Computed values

With DFT (r2SCAN), we obtain for Cs2KVBr6 (Fm-3m) a spin polarisation near the Fermi level of 100 % and a largest spin moment on one atom of 1.964 μB.
Calculations on intermetallic MnPd₃ (#194) with TASK (remark: doubtful) yield a spin polarisation near the Fermi level of -49.44 %.
With AM05, we obtain for CsRbIrCl4Br2 (I-4m2) (+3.6% biaxial strain in the (001) plane, other dimensions held) a spin polarisation near the Fermi level of -69.06 % and a largest spin moment on one atom of 0.587 μB.
With HISS, we obtain for iron palladium sulfide (FePdS₂) (#187) (pressure: 16 GPa) (remark: doubtful) a spin polarisation near the Fermi level of 60.66 % and a largest spin moment on one atom of 2.920 μB.
Calculations on VClBr₃ (#31) (pressure: 2 GPa) with r²SCAN+D3(BJ) yield a spin polarisation near the Fermi level of 100 %.
Calculations on CeAu2Sn2 (I4/mmm) with hybrid DFT (HSE06) yield a spin polarisation near the Fermi level of -0.53 %.
With GAM, we obtain for tantalum tungsten vanadium telluride (Ta₂WVTe₈) (#156) a spin polarisation near the Fermi level of 4.57 % and a largest spin moment on one atom of 1.239 μB.
With SOGGA, we obtain for intermetallic Nd₂Co₂Al (#71) (pressure: 10 GPa) a spin polarisation near the Fermi level of 76.37 % and a largest spin moment on one atom of 2.924 μB.
Calculations on intermetallic Mn₆NiBi₂ (#189) (biaxially strained by -3% in the (101̄0) plane) with TM (remark: doubtful) yield a spin polarisation near the Fermi level of 15.19 %.
With DFT (LDA), we obtain for intermetallic MnFeCo₆ (#65) (remark: doubtful) a spin polarisation near the Fermi level of -9.17 %.
Calculations on rubidium molybdenum tungsten chloride (Rb₂MoWCl₁₂) (#166) (biaxially strained by +4.5% in the (0001) plane) with DFT (r2SCAN) yield a spin polarisation near the Fermi level of 89.39 % and a largest spin moment on one atom of 1.213 μB.
Calculations on silver thallium vanadium fluoride (AgTlVF₆) (#216) (under biaxial strain of -4.5% in the (111) plane, other dimensions fixed) with DFT-PBEsol yield a spin polarisation near the Fermi level of 100 %, a largest spin moment on one atom of 0.969 μB, an energy relative to the unstrained cell of 27.49 meV/atom and a mean in-plane stress, positive in tension of -5.810 GPa.
Calculations on TiFe₆Ge₄Si₂ (#191) (uniaxially strained by +3% along [11̄00], zero transverse strain) with hybrid DFT (HSE06) yield a spin polarisation near the Fermi level of 4.99 %.
With DFT-PBEsol, we obtain for zirconium tantalum chromium nitride (ZrTa₃CrN₅) (#160) a spin polarisation near the Fermi level of -11.45 %.
With rev-vdW-DF2, we obtain for hafnium vanadium sulfide (Hf₂VS₆) (#148) (pressure: 3 GPa) a spin polarisation near the Fermi level of 91.75 % and a largest spin moment on one atom of 1.009 μB.
Calculations on Zr₄CrCN₄ (#107) with DFT-PBEsol yield a spin polarisation near the Fermi level of 8.08 %.
Calculations on UCoAl (P-62m) (+0.75% biaxial strain in the (0001) plane) with DFT-PBEsol yield a spin polarisation near the Fermi level of 50.61 % and a mean in-plane stress, positive in tension of 1.242 GPa.
With rev-vdW-DF2, we obtain for rubidium copper scandium fluoride (RbCuScF₆) (#149) (at the lattice parameters of RbCuAlF₆) a spin polarisation near the Fermi level of -100 % and a largest spin moment on one atom of 0.735 μB.
Calculations on Zr2CoAs2 (P63/mmc) with DFT-PBEsol (remark: doubtful) yield a spin polarisation near the Fermi level of -25.46 %.
Calculations on intermetallic CrMoPt₆ (#187) with HISS yield a spin polarisation near the Fermi level of 7.46 % and a largest spin moment on one atom of 3.553 μB.
Calculations on Co2Ni2AgAl5 (P2/m) (on the lattice of Co2Ni2CuAl5) with DFT (r2SCAN) (remark: doubtful) yield a spin polarisation near the Fermi level of -14.56 %.
With DFT (r2SCAN), we obtain for nickel(III) oxide (#63) (remark: doubtful) a spin polarisation near the Fermi level of -86.85 %.
With BEEF-vdW, we obtain for intermetallic DyCu₂Ga₂ (#139) (at the lattice parameters of DyCu₂Si₂) a spin polarisation near the Fermi level of -68.15 % and a largest spin moment on one atom of 4.622 μB.
With DFT (LDA), we obtain for intermetallic Mg₂Sc₂Co (#139) (pressure: 8 GPa) a spin polarisation near the Fermi level of 0.66 % and a largest spin moment on one atom of 0.241 μB.
Calculations on intermetallic NiTi (#157) with TASK yield a spin polarisation near the Fermi level of 24.98 % and a largest spin moment on one atom of 0.366 μB.
Calculations on hexagonal Mn₃Ge (uniaxially strained by +1.5% along [0001], zero transverse strain) with DFT (r2SCAN) (remark: doubtful) yield a spin polarisation near the Fermi level of -35.93 %.
With TPSS, we obtain for bismuth vanadium fluoride (BiVF₆) (#225) a spin polarisation near the Fermi level of 100 % and a largest spin moment on one atom of 1.835 μB.
Calculations on barium strontium iron oxide (BaSrFe₂O₆) (#123) (sheared by +2.25% between the [001] and [100] axes) with OFR2 (remark: doubtful) yield a spin polarisation near the Fermi level of -19.93 %.
With OFR2, we obtain for RbTiBr3 (P63/mmc) (-2.4% biaxial strain in the (11-20) plane) (remark: doubtful) a spin polarisation near the Fermi level of 76.28 %.
With DFT-PBEsol, we obtain for intermetallic Ru₃RhCo₆ (#156) (uniaxial strain ε = +3% along [11̄00]) a spin polarisation near the Fermi level of -9.62 %, a largest spin moment on one atom of 1.684 μB and a uniaxial stress, positive in tension of 10.80 GPa.
Calculations on intermetallic CrPt₇ (#225) with OFR2 (remark: doubtful) yield a spin polarisation near the Fermi level of 31.59 %.
Calculations on indium titanium tin oxide (In₃TiSn₂O₆) (#12) (ordered C2/m structure with 67% unlike-atom pairs) with vdW-DF2 (remark: doubtful) yield a spin polarisation near the Fermi level of -1.83 %.